{"compound": "monoclinic In2RuTaO8", "space_group": "P2/c", "method": "r²SCAN", "magnetic moment per atom [μB per atom]": 0.00}
{"compound": "monoclinic InIr2O6", "space_group": "P21/m", "method": "r²SCAN", "magnetic moment per atom [μB per atom]": 0.00}
{"compound": "tetragonal LiBe4H5(BH4)4", "space_group": "P-4", "method": "HSE06", "magnetic moment per atom [μB per atom]": 0.00}
{"compound": "D024 ZrPt3", "space_group": "P63/mmc", "method": "r²SCAN", "magnetic moment per atom [μB per atom]": 0.00}
{"compound": "Bi2Co2O5", "space_group": "Pccn", "method": "r2SCAN+U+rVV10", "magnetic moment per atom [μB per atom]": 0.00}
{"compound": "trigonal La2MoO6", "space_group": "P-3c1", "method": "r²SCAN", "magnetic moment per atom [μB per atom]": 0.00}
{"compound": "Cu5Se3", "space_group": "P21212", "method": "r2SCAN+rVV10", "magnetic moment per atom [μB per atom]": 0.00}
{"compound": "triclinic In2WO3", "space_group": "P1", "method": "r²SCAN", "magnetic moment per atom [μB per atom]": 0.00}
{"compound": "NaLiS", "space_group": "P-62m", "method": "r2SCAN+rVV10", "magnetic moment per atom [μB per atom]": 0.00}
{"compound": "Mg2CrO3(OH)2", "space_group": "Pbcm", "method": "r2SCAN+rVV10", "magnetic moment per atom [μB per atom]": 0.00}
{"compound": "monoclinic Ca3LaGaSb4", "space_group": "Cc", "method": "r²SCAN", "magnetic moment per atom [μB per atom]": 0.00}
{"compound": "monoclinic NbNi3Se5", "space_group": "Cm", "method": "r2SCAN+rVV10", "remark": "the magnetic order is undecided", "magnetic moment per atom [μB per atom]": 0.00}
{"compound": "FeCo2Al3", "space_group": "P4/mmm", "method": "r²SCAN", "magnetic moment per atom [μB per atom]": 0.00}
{"compound": "hexagonal Li5SbSe", "space_group": "P63/mmc", "method": "r²SCAN", "magnetic moment per atom [μB per atom]": 0.00}
{"compound": "monoclinic PtGaTaTe5", "space_group": "C2/m", "method": "r2SCAN+rVV10", "magnetic moment per atom [μB per atom]": 0.00}
{"compound": "cubic Fe2TaSi", "space_group": "Fm-3m", "method": "r2SCAN+rVV10", "magnetic moment per atom [μB per atom]": 0.00}
{"compound": "monoclinic CoMoF7", "space_group": "P21/c", "method": "r2SCAN+U+rVV10", "magnetic moment per atom [μB per atom]": 0.00}
{"compound": "orthorhombic Co2BPSe6", "space_group": "Pmn21", "method": "r2SCAN+rVV10", "magnetic moment per atom [μB per atom]": 0.00}
{"compound": "monoclinic cobalt(IV) fluoride", "space_group": "P21/c", "method": "r2SCAN+U", "remark": "the magnetic order is undecided", "magnetic moment per atom [μB per atom]": 0.00}
{"compound": "monoclinic Al4SiC2", "space_group": "P21/c", "method": "r²SCAN", "magnetic moment per atom [μB per atom]": 0.00}
{"compound": "Bi6RhO12", "space_group": "R-3", "method": "r²SCAN", "magnetic moment per atom [μB per atom]": 0.00}
{"compound": "monoclinic Li4Mn3V(PO4)4", "space_group": "Pm", "method": "r2SCAN+U", "remark": "the magnetic order is undecided", "magnetic moment per atom [μB per atom]": 0.07}
{"compound": "Sr2Ni2O5", "space_group": "Pbam", "method": "r2SCAN+U", "magnetic moment per atom [μB per atom]": 0.22}
{"compound": "orthorhombic InRuO4", "space_group": "Cmmm", "method": "r²SCAN", "magnetic moment per atom [μB per atom]": 0.00}
{"compound": "orthorhombic Mn3Cu3GaGe", "space_group": "Amm2", "method": "r²SCAN", "magnetic moment per atom [μB per atom]": 0.00}
{"compound": "TiO(CO3)", "space_group": "P212121", "method": "r2SCAN+rVV10", "magnetic moment per atom [μB per atom]": 0.00}
{"compound": "tetragonal La3Nb2Ge2", "space_group": "I4/mmm", "method": "r²SCAN", "remark": "the magnetic order is undecided", "magnetic moment per atom [μB per atom]": 0.00}
{"compound": "tetragonal NiCoAlO4", "space_group": "I-42d", "method": "r²SCAN", "magnetic moment per atom [μB per atom]": 0.00}
{"compound": "cubic Ni2GeS4", "space_group": "Fd-3m", "method": "r2SCAN+rVV10", "magnetic moment per atom [μB per atom]": 0.00}
{"compound": "tetragonal Ag2CuVTe4", "space_group": "P-42m", "method": "r2SCAN+rVV10", "magnetic moment per atom [μB per atom]": 0.00}
{"compound": "tetragonal TiMo3Sn2", "space_group": "P42/mmc", "method": "r²SCAN", "magnetic moment per atom [μB per atom]": 0.00}
{"compound": "tetragonal Sc4TiN5", "space_group": "I4/mmm", "method": "r²SCAN", "magnetic moment per atom [μB per atom]": 0.00}